Simulation summary

With HSE06, we obtain for Na3NpHf2N6 [C2/m] a calculated least direct gap of 2.07 eV, a calculated band gap with spin-orbit coupling of 1.88 eV and a calculated least direct gap with spin-orbit coupling of 1.96 eV.
With HSE06, we obtain for trigonal TlFeW$_{2}$O$_{8}$ [P-3m1] a calculated least direct gap of 3.76 eV and a calculated band gap with spin-orbit coupling of 3.69 eV.
Calculations on Cs2TiF6 [Fm-3m] with r²SCAN yield a calculated least direct gap of 5.68 eV.
With HSE06, we obtain for Ag5(AsO4)F2 [Amm2] a calculated least direct gap of 1.52 eV, a calculated band gap with spin-orbit coupling of 1.15 eV and a calculated least direct gap with spin-orbit coupling of 1.49 eV.
With HSE06, we obtain for rhombohedral K$_{3}$AgMgCl$_{6}$ [R-3m] a calculated least direct gap of 4.91 eV and a calculated band gap with spin-orbit coupling of 4.84 eV.
With HSE06, we obtain for CsCdRhBr6 [P312] a calculated least direct gap of 3.21 eV and a calculated band gap with spin-orbit coupling of 3.15 eV.
With r²SCAN, we obtain for monoclinic K$_{4}$Pb$_{9}$ [P2$_{1}$/m] a calculated least direct gap of 0.47 eV and a calculated band gap with spin-orbit coupling of 0.53 eV.
With r2SCAN+rVV10, we obtain for triclinic CuAlIBr$_{3}$ [P1] a calculated least direct gap of 2.94 eV and a calculated band gap with spin-orbit coupling of 2.91 eV.
Calculations on monoclinic C$_{16}$H$_{6}$Cl$_{2}$N$_{4}$ [P2$_{1}$/c] with HSE06 yield a calculated least direct gap of 2.30 eV and a calculated band gap with spin-orbit coupling of 2.17 eV.
Calculations on Ac2FePuO8 [P-1] with HSE06 yield a calculated least direct gap of 2.49 eV.
Calculations on monoclinic Mg$_{5}$MnS$_{6}$ [C2/m] with HSE06 yield a calculated least direct gap of 3.46 eV.
Calculations on monoclinic Rb$_{2}$BaCdBr$_{6}$ [P2$_{1}$/c] with r2SCAN+rVV10 yield a calculated least direct gap of 4.29 eV.